DFT results

compound	case	theory	remark	intrinsic-atomic-orbital (IAO) charge of As (ground state) [e]
Al<sub>2</sub>O<sub>3</sub> on In<sub>0.5</sub>Ga<sub>0.5</sub>As(001) with As termination	As atom (bonded to 1 H at 1.51 Å, 1 As at 2.44 Å, 1 Ga at 2.50 Å and 1 In at 2.71 Å; bonded to the added H; 1.4 Å into the In0.5Ga0.5As from the interface) at a regular As-As bond with added 2 H (charge +2; 1.1 Å into the In0.5Ga0.5As from the interface) in a stack	HSE	one small model of the interface; the alloy is an ordered stand-in; atoms move off their sites	0.12